DFT results

## MgTi4Co5(0001) slab in R-3m
r²SCAN results
E_surf: 2.13 J m-2

## cubic perovskite SrNbO3(221) slab in Pm-3m
r²SCAN results
E_surf: 1.42 J m-2